DFT results

Q: What does DFT-r2SCAN give for Ca3GaAlSi2 (space group Imm2)?
A: The states at the Fermi level is 0.24 per eV per atom.

Task: estimate the DFT-r2SCAN result for HfGaSi (space group Cmcm).
Answer: elastic constant (C11) 225 GPa, elastic constant (C12) 70.8 GPa, elastic constant (C13) 120 GPa, elastic constant (C22) 186 GPa, elastic constant (C23) 61.4 GPa and elastic constant (C33) 246 GPa

Task: estimate the DFT-r2SCAN result for Y4CuAg3 (space group P4/mmm).
Answer: elastic constant (C11) 110 GPa, elastic constant (C12) 53.0 GPa, elastic constant (C13) 54.8 GPa, elastic constant (C33) 110 GPa, elastic constant (C44) 34.6 GPa and elastic constant (C66) 34.5 GPa

Task: estimate the DFT-r2SCAN result for Y3TaO7 (space group P1).
Answer: mean Bader basin volume (Y) 12.7 Å³, mean Bader basin volume (Ta) 9.7 Å³ and mean Bader basin volume (O) 14.5 Å³